DFT results

Within r2SCAN ΔSCF on r2SCAN+rVV10 geometries, an N atom (in C4H12N2Sn, which has no bond to the surface; bonded to 2 C and Sn; one of 2 alike) of reacted Sn(NMe2)4 (split into C7H21N3Sn (with CH3 from the slab, with no bond to the surface) and C2H6N (on Si)) on CH3-terminated α-cristobalite SiO2(101) (4.9 Si-CH3/nm²) (θ = 0.61 nm⁻²) (remark: its lab check passed, but had no case like this; other products may be lower) is found to have a N 1s binding energy (referenced to the vacuum level of the adsorbate-free surface, calibrated to one measured line) of 402.00 eV.
Within r2SCAN ΔSCF on r2SCAN+rVV10 geometries, a surface N atom (bonded to 3 H and Si; donating an H bond to Br, donating an H bond to N; level with the adsorbate-free surface's top heavy atom) beside reacted HBr (split into Br (with no bond to the surface) and H (on N)) on NH2- and NH-covered beta-phase Si3N4(0001) (6.0 and 6.0 per nm², respectively) (θ = 0.67 nm⁻²) (remark: its lab check passed, but had no case like this; other products may be lower) is found to have a N 1s binding energy (referenced to the vacuum level of the adsorbate-free surface, calibrated to one measured line) of 403.96 eV, an EB(N 1s) − EB(substrate N 1s) of 3.54 eV, a ΔBE_initial(N 1s) vs. substrate peak of 2.64 eV and a final-state contribution to the N 1s core-level shift relative to the substrate peak of 0.90 eV.
An N atom (bonded to 3 C, and to Ir of the surface) of intact adsorbed NMe3 on Ir(111), with a quarter layer of O in fcc hollows (2×2) (coverage 0.98 per nm²) was studied in r2SCAN ΔSCF on r2SCAN+rVV10 geometries (remark: its lab check passed, but had no case like this), where its N 1s BE (vs. EF, one-point calibration to experiment) equals 399.74 eV.
An N atom (bonded to 2 C and Sn, and to Si of the surface; N-C 1.46 to 1.47 Å, N-Sn 2.46 Å, N-surface Si 1.86 Å; one of 2 alike) of intact adsorbed Sn(NMe2)4 on CoSi2(111) without adsorbates, its outer trilayer consisting of one Co plane between two Si planes (θ = 0.91 nm⁻²) was studied in r2SCAN ΔSCF on r2SCAN+rVV10 geometries (remark: its lab check passed, but had no case like this; partly dissociated, with a bond stretched by over 18%; at best metastable, as a reacted form is lower), where its N 1s BE (vs. EF, one-point calibration to experiment) equals 398.51 eV.
A surface N atom (bonded to 3 Al, and to Si of the adsorbate; 0.2 Å above the adsorbate-free surface's top heavy atom) beside reacted SiMe4 (split into C3H9Si (on Al and N) and CH3 (on Al)) on bare (10-10) face of AlN (θ = 1.08 nm⁻²) was studied in HSE06 ΔSCF on r2SCAN+rVV10 geometries (remark: its lab check passed, but had no case like this; other products may be lower), where its N 1s binding energy (referenced to the vacuum level of the adsorbate-free surface, calibrated to one measured line) equals 401.96 eV and its EB(N 1s) − EB(substrate N 1s) equals 0.84 eV.
An N atom (bonded to N, and to Zn of the surface) of intact adsorbed N2O on clean a-InGaZnO4 slab (θ = 0.86 nm⁻²) was studied in r2SCAN ΔSCF on r2SCAN+rVV10 geometries (remark: its lab check passed, but had no case like this; one small patch, and a learned potential made the glass; less sure, as electrons probably drifted into a level that the hole pulls down), where its N 1s binding energy (referenced to the vacuum level of the adsorbate-free surface, calibrated to one measured line) equals 408.21 eV.
An N atom (in H3N2; bonded to 2 H and N, and to Mo of the surface) of the adsorbed product of the step N2H4 → NHNH2* + H* (N2H4 dissociates at a bond to H) on clean (110) surface of molybdenum (θ = 0.89 nm⁻²) was studied in r2SCAN ΔSCF on r2SCAN+rVV10 geometries (remark: the product may have lower forms), where its N 1s BE (vs. EF, one-point calibration to experiment) equals 400.50 eV.